{"compound": "slab model of the tetragonal ZrO2 (101) surface (P42/nmc, free-standing, 6 cation layers)", "system": "indexing cell: 3.6 × 3.6 × 5.2 Å, surfaces: bare, defects per 45 Å² cell: 1 Zn_Zr and 1 V_O, dopant position: second cation layer", "method": "one-shot HSE06 on r2SCAN+rVV10 orbitals and geometries", "remark": "not checked against measurements", "solution energy, taking up wurtzite ZnO and giving off monoclinic ZrO2 [eV per Zn]": 0.437}
{"compound": "a free-standing (-111) film of 6 cation layers cut from monoclinic (P21/c) Hf0.5Zr0.5O2", "system": "Hf and Zr in alternate planes, bare, doped with 1 Zn for Hf and 1 O vacancy per 44 Å² cell, dopants in the outermost cation layer", "method": "r2SCAN+rVV10", "remark": "not checked against measurements", "solution energy, taking up wurtzite ZnO and giving off monoclinic HfO2 [eV per Zn]": 0.357, "doping-induced change in the vacuum level difference (dopant-side surface minus opposite surface) [eV]": 0.11}